Within MACE-MPA-0 (machine-learned potential), the (11-20) surface of MgZn3S2Se2 (P3m1) (4.0 Å film) is found to have a γ_surf of 0.25 J/m2.